Computed values

When a C atom (bonded to 2 O, and to O and Zr of the surface) of intact adsorbed CO2 on bare monoclinic ZrO2(-111) (coverage 0.75 per nm²) is calculated with r²SCAN+rVV10, the bonded C–O distance is 1.27 Å, the length of the C-O bond to the substrate is 1.33 Å, the length of the C-Zr bond to the substrate is 2.54 Å and the vertical distance above the highest heavy atom of the adsorbate-free surface is 0.7 Å.
When a C atom (bonded to O and 2 C) of intact adsorbed acetylacetone (enol) on bare bixbyite In2O3(111) (coverage 0.56 per nm²) is calculated with r²SCAN+rVV10 (remark: at best metastable, as a reacted form is lower), the bonded C–O distance is 1.35 Å, the minimum bond distance r$_{min}$(C–C) is 1.35 Å, the maximum C–C bond length is 1.49 Å and the vertical distance above the highest heavy atom of the adsorbate-free surface is 1.7 Å.
When a C atom (bonded to O and Ru, and to 3 Co of the surface; one of 2 alike) of intact adsorbed tricarbonyl(1,3-cyclohexadiene)ruthenium on clean Co(0001) (coverage 1.19 × 10¹⁴ cm⁻²) is calculated with r²SCAN+rVV10, the bonded C–O distance is 1.23 Å, the bonded C–Ru distance is 2.17 Å, the closest C–Co contact distance to the surface is 1.93 Å, the maximum bond length r$_{max}$(C–Co_surf) is 2.10 Å and the vertical distance above the highest heavy atom of the adsorbate-free surface is 1.5 Å.